DFT results

crystal; space group; system; theory; remark; result
Zr2Sn; Pnma; (100) surface, 8.9 Å film; HISS; doubtful: it includes the strain energy of another functional's geometry; surface formation energy 1.83 J m⁻²
rhombohedral Sn₂Si₆C₇Ge; R3m; V_Sn⁰ defect (site 1 of 2), periodic cell with 48 atoms; r2SCAN; -; "average outward breathing displacement of the defect's nearest neighbours -0.065 Å; max. displacement of host atoms 0.140 Å"
rhombohedral Zn₂In₂O₅; R3m; (11-20) surface, slab thickness = 6.9 Å; PBEsol+D3; -; ionisation energy 5.80 eV
tetragonal Nb₃WMo₄; P4/mmm; Ti_W defect, 1 in every 4 substituted; r2SCAN+SOC; -; DOS near E_F (about ±0.4 eV) 0.629 states/eV per atom
hexagonal V₄GeSiN₂; P-6m2; v_V⁰ defect (site 2 of 2), periodic cell with 32 atoms; HSE06; doubtful: the k-mesh, or the interpolation on it, may be too coarse; DOS near E_F (about ±0.4 eV) 0.497 states/eV per atom
KNa2CrO4; I-42m; (100) surface, 11.5 Å film; PBEsol; -; work function 3.33 eV
In4Al4As3Sb5; Cm; -; DD-PBE0; -; "computed widest DOS gap near the Fermi level E_F 0.619 eV; computed energy of the lowest unoccupied state relative to the highest occupied state 0.619 eV"
trigonal La₃Se₂S; P-3m1; V_La⁰ defect (next to 3 S and 3 Se), 24-atom supercell, referenced to the pure elements; PET-OMat-S (machine-learned potential); -; formation enthalpy 2.08 eV
monoclinic VP₄; C2/m; (001) surface, slab thickness = 4.9 Å; PBEsol; -; surface formation energy 1.69 J m⁻²
orthorhombic Cu₂In; Cmcm; (001) surface, slab thickness = 6.4 Å; HSE06; -; work function 4.32 eV
Sn2GeS3Se3; P3m1; neutral Ge-on-Sn antisite (site 2 of 2), 36-atom cell; r2SCAN+D3(BJ); -; "average outward breathing displacement of the defect's nearest neighbours -0.103 Å; max. displacement of host atoms 0.116 Å"
orthorhombic YWN₃; Ama2; (100) surface, slab thickness = 7.5 Å; HSEsol; -; computed E_g 3.05 eV
monoclinic La₄FeRuRh₂Ge₈; Cm; -; r2SCAN; -; "DOS near E_F (about ±0.4 eV) 0.417 states/eV per atom; energy of mixing ΔE_mix (reference states: La₂FeRhGe₄ and La₂RuRhGe₄, both in space group Amm2) -1.862 meV atom⁻¹"
orthorhombic Sr₄MgLa; Amm2; -; r2SCAN; -; DOS near E_F (about ±0.4 eV) 1.366 states/eV per atom
BaIrGa2; R-3m; (11-20) surface, 12.8 Å film; r2SCAN; -; work function 3.11 eV
MgGa6Al; P4/mmm; neutral Al vacancy, 32-atom cell; PBEsol+D3(BJ); -; DOS near E_F (about ±0.4 eV) 0.380 states/eV per atom